We ran LAK on r²SCAN geometries on an O atom (neighbours Ga at 1.84 Å (which has 5 O), Ga at 1.90 Å (3 O), Ga at 2.04 Å (5 O); 3.22 Å from the defect) at an O vacancy holding one H (charge 0; as H on metal; the missing O was bonded to 3 Ga; nearest metals Ga at 1.9 Å, Ga at 2.1 Å, Ga at 2.3 Å, Ga at 3.1 Å and Ga at 3.1 Å) in amorphous Ga2O3 (remark: a learned potential made the glass; this form is never the stable one in HSE06) and found that its s-orbital spin population in the atom's PAW sphere is 0.014 electrons and its atomic p spin population (PAW sphere) is 0.067 electrons. When vanadium replacing silicon in zinc-blende SiGe (an ordered alloy, charge -1, spin 1, about Td symmetry, nucleus: V with 4 Ge at 2.47 Å, part of the defect and with the most spin) is calculated with hybrid DFT (HSE06) (remark: transition-metal guests' couplings missed their lab check; the orbital term is left out, and may be large), the A_iso(⁵¹V) is -40.3 MHz and the A_dip(⁵¹V) (A_∥ = A_iso + 2A_dip) is 0.00 MHz. We ran RPBE//r²SCAN+rVV10 on the ligand transfer F* + HBr → Br* + HF, which hands Br to a top Hf atom (originally bonded to 5 F and 3 O) on F-terminated m-HfO2(-111) (18.3 F nm⁻²) (surface unit cell of 1.31 nm²) (remark: r2SCAN+rVV10 missed its lab check on barriers; a higher saddle may lie on the way; a lower path may exist; a surface atom is also pulled from its site; the saddle covers only part of the step; the starting site has a lower form; the surface is metastable, as it has a lower form) and found that its E_a from the adsorbed state is -0.40 eV and its energy of the transition state relative to the isolated reactants is -0.12 eV. When a pair made of fluorine replacing oxygen and germanium replacing yttrium (FO–GeY) in cubic yttria [Ia-3] (most stable geometry for each charge state) is calculated with DFT (r2SCAN) (remark: not checked against measurements), the lowest of the three principal elastic dipole components, charge +2, Fermi level pinned to the VBM (positive = lattice dilation) is -9.9 eV, the elastic dipole tensor, middle principal component, q = +2, E_F at VBM, positive if the defect expands the lattice is -9.4 eV and the elastic dipole tensor, max. principal value (q = +2, E_F at VBM, > 0 for expansion) is -5.9 eV. When one CO molecule in GeS2 (amorphous) (most stable location in one simulation box, center-to-nearest-atom distance in undisturbed glass: 3.59 Å, shortest contact: O···S 3.32 Å) is calculated with rev-vdW-DF2 on r²SCAN+rVV10 geometries (remark: not checked against measurements; a learned potential made the glass), the E_sol (vs. free gas, < 0 if bound) is -0.28 eV. We ran DD-PBE0 on HSE06 geometries on a pair made of phosphorus replacing silicon and titanium replacing silicon (PSi–TiSi) in beta-silicon nitride [P6_3/m] (charge 0, spin 1/2, about C1 symmetry, nucleus: Si with 4 N at 1.67 to 1.74 Å, 2.98 Å from the atom with the most spin) (remark: the isotropic part lacks core polarization) and found that its ²⁹Si isotropic hyperfine coupling constant is -21.3 MHz and its ²⁹Si anisotropic HFCC A_aniso (A∥ = A_iso + 2A_aniso) is -1.55 MHz. When F on O's site next to a vacancy of In in bixbyite In2O3 [Ia-3] (on the In site with 6 O neighbours at a mean 2.19 Å, net spin 1 μB at charge +1 and 0 μB at charge 0) is calculated with DD-r²SCAN (remark: one charge is never the lowest (negative U); the host also self-traps holes; such values missed their lab check), the vertical emission energy for radiative hole capture at charge state 0 is 0.84 eV. When the open step along [11-2] on the N-ended (111) surface of TiN [Fm-3m] (unreconstructed, one layer high, from the vicinal (243) surface with terraces 8.9 Å wide, lowest-energy edge termination in PBEsol at midway chemical potentials, whose least coordinated atom is N with 3 neighbours, with 1 fewer N atom per period than the crystal and its terraces would have) is calculated with DFT (PBEsol), the decrease in step formation energy per step period upon structural relaxation is -2402 meV, the broken-bond count per step-edge repeat length (terrace contribution subtracted, neighbour cut-off 2.53 Å) is 0.00, the period along the step edge is 5.16 Å and the step height is 2.43 Å. When interstitial Ag in amorphous Si2N2O (charge q = +1, E_F − E_VBM = E_g/2, mean of the per-cell minimum-energy sites) is calculated with DD-PBE0 on r²SCAN geometries (remark: not checked against measurements; a learned potential made the glass; the guest binds to a flaw of the glass in some cells), the solution energy relative to a free Ag atom is -0.97 eV. When a pair made of silicon replacing gallium and an arsenic vacancy defect (SiGa–VAs) in cubic gallium(III) arsenide (charge +1, spin 1/2, about Cs symmetry, nucleus: As with 1 Si at 2.39 Å and 3 Ga at 2.48 to 2.49 Å, 2.39 Å from the atom with the most spin, mean of 2 alike) is calculated with hybrid DFT (HSE06) (remark: this charge is never the stable one; the isotropic part lacks core polarization; in a test radical the isotropic part was over 25% off the all-electron value), the A_iso(⁷⁵As) is 39.7 MHz and the ⁷⁵As anisotropic HFCC (A∥ − A_iso)/2 is 19.4 MHz. When a free-standing HfO2 slab (parent phase: polar orthorhombic Pca21, orientation: (111), cation layers: 6) (polar c axis, 1 OH⁻ and 1 H⁺ on the positive and negative faces respectively, doping 2 Y_Hf and 1 O vacancy per 45 Å², dopants at the positive-face surface cation layer) is calculated with one-shot HSE06 on r²SCAN+rVV10 orbitals and geometries (remark: not checked against measurements; includes a lasting rearrangement of the host; sensitive to the arrangement of H; the k-mesh can miss a band edge), the ionization potential (IP) on the positive-polarization side is 6.69 eV, the ionisation energy I of the surface with negative bound charge is 7.05 eV, the χ (P⁺ surface) is 0.89 eV, the P− surface electron affinity is 1.25 eV and the calculated E_g (counting any surface states) is 5.80 eV. When the recoil ejection of MoN from the surface of N/Mo(110) at a coverage of 4.8 atoms/nm² (MoN with its shared ligands kicked outward normal to the surface, its Mo bonded to 10 surface Mo and 1 surface N atoms, its N atoms making 2 bonds to surface Mo, Mo 0.94 Å under the uppermost atom, 0.84 nm², 0 K) is calculated with DFT (r2SCAN), the mean length of its Mo–Mo bonds with the surface prior to the kick is 2.96 Å, the pre-recoil Mo–N bond distance between the kicked species and the surface is 2.09 Å, the pre-kick mean N-Mo bond length to the surface is 1.96 Å, the d(Mo-N) within the group, prior to the kick is 2.00 Å, the initial net Bader charge of the group is -0.50 e and the net atomic charge from Bader analysis of the Mo atom about to be kicked is 0.61 e. When the reaction Hf(CH3)Cp2* → HfCp2* + CH3* on Si-terminated HfSi(210) (axes b < c < a) is calculated with r²SCAN+rVV10//rev-vdW-DF2 (remark: this method puts whole depositions too far uphill), the energy change of the surface reaction, each species adsorbed on its own is 0.79 eV. We ran BEEF-vdW on rescaled rev-vdW-DF2 geometries on Nb_Ti in C49-TiSi2(021) (Si termination, site depth 1.3 Å) (lattice constants in the order a < c < b) (remark: the same calculation in rev-vdW-DF2 missed its lab check on pure metals; the real surface would probably be partly covered by its own adatoms) and found that its substitution energy of Nb for Ti relative to bulk Nb and bulk Ti is 0.19 eV and its segregation energy relative to the equivalent site 4.5 Å below the surface (negative if this site is favored) is -0.07 eV. We ran HSE06-D3(BJ)//r²SCAN+rVV10 on the etch step (*Si)2(*SiH)Si• + PF5(g) → (*Si)2(*SiH)SiF + PF4(g) (the dangling bond taking F from PF5) on (100) silicon with a 2×1 dimer reconstruction and every dimer atom singly H-terminated (1.18 nm² supercell) (remark: its k-points omit Γ, so the gap may be too wide) and found that its calculated E_gap (thin slab, incl. surface states, before reaction) is 1.47 eV, its highest occupied level of the slab relative to the vacuum level before reaction is -5.29 eV and its lowest unoccupied level of the slab relative to the vacuum level before reaction is -3.82 eV. When zirconium mononitride [Fm-3m] (compressed along the [110] axis, cell otherwise free to relax) is calculated with DFT (PBEsol) (remark: past the first instability in r2SCAN), the compressive load per unit instantaneous area at 22% axial shortening is 118.0 GPa, the compressive load per unit instantaneous area at 24% axial shortening is 129.0 GPa, the compressive load per unit instantaneous area at 26% axial shortening is 139.9 GPa, the compressive load per unit instantaneous area at 28% axial shortening is 148.9 GPa, the compressive load per unit instantaneous area at 29% axial shortening is 152.5 GPa and the compressive load per unit instantaneous area at 30% axial shortening is 162.6 GPa.